DFT results

PET-OMAD-S+D3(BJ) (machine-learned potential) gives a neutral H interstitial defect in Ca3 S4 Sb2 Te2 (space group C2/m) (relative to the pure elements, supercell of 33 atoms) an E_f of 1.10 eV.

HSE predicts that a neutral Au-on-Sc antisite in Au1 Ba1 Sc1 Se3 (space group P21/m) (relative to the pure elements, supercell of 24 atoms) (remark: doubtful: it includes the strain energy of another functional's geometry) has an E_f of 6.58 eV.

GGA-PBEsol predicts that a neutral P vacancy (site 4 of 8) in Ga7AlP8 (space group Cm) (32-atom cell, from the pure elements) has an E_f of 2.34 eV.

r²SCAN predicts that a neutral B interstitial in B1 Ba1 P1 Ru2 (space group I4mm) (relative to the pure elements, supercell of 25 atoms) has an E_f of 1.99 eV.

r²SCAN predicts that a neutral Ni-on-Al antisite (14-fold site) in Al2 Ni1 Ru2 (space group I4mm) (relative to the pure elements, supercell of 25 atoms) has an E_f of 1.61 eV.

PET-OMat-S (machine-learned potential) predicts that a neutral vacant Sb site (next to 4 Al) in Al1 In1 Sb2 (space group P-4m2) (relative to the pure elements, supercell of 32 atoms) has an E_f of 3.26 eV.

SCAN+rVV10 predicts that a neutral vacant In site in Hf4 In1 Te8 (space group R-3m) (relative to the pure elements, supercell of 52 atoms) (remark: doubtful: it includes the strain energy of another functional's geometry) has an E_f of -0.18 eV.

PET-OMat-S (machine-learned potential) gives a neutral Ru-on-Ir antisite in Co1 Ir1 Ru1 (space group I4mm) (relative to the pure elements, supercell of 27 atoms) an E_f of 0.22 eV.

r²SCAN gives a neutral vacant La site (site 1 of 2) in La1 O1 Sr1 (space group P-1) (relative to the pure elements, supercell of 36 atoms) an E_f of 2.63 eV.

GAM gives a neutral Ag-on-Hf antisite (site 1 of 2) in Ag1 Hf3 Pd12 (space group P4/mmm) (relative to the pure elements, supercell of 32 atoms) (remark: doubtful: it includes the strain energy of another functional's geometry) an E_f of 2.84 eV.

GGA-PBEsol predicts that a neutral Se vacancy (site 5 of 5) in Cd3Zn3Se5Te (space group Cm) (36-atom cell, from the pure elements) has an E_f of 2.40 eV.

r²SCAN gives a neutral vacant N site in C1 Hf1 N1 Zr1 (space group I-4m2) (relative to the pure elements, supercell of 32 atoms) an E_f of 3.93 eV.

r²SCAN predicts that a neutral Se interstitial in Hg2 Se5 Zn3 (space group Cm) (relative to the pure elements, supercell of 30 atoms) has an E_f of 1.77 eV.

GGA-PBEsol gives a neutral vacant Nb site (16-fold site) in C2 Nb4 Si1 (space group Cmcm) (relative to the pure elements, supercell of 42 atoms) an E_f of 3.20 eV.

r²SCAN gives a neutral Se-on-C antisite in a sheet of Ta3CSe3 (28-atom cell, from the pure elements) an E_f of 2.72 eV.

MS-PBEl predicts that a neutral vacant Pt site in Ge4 Ni1 Pt2 (space group R-3m) (relative to the pure elements, supercell of 28 atoms) (remark: doubtful: it includes the strain energy of another functional's geometry) has an E_f of 2.04 eV.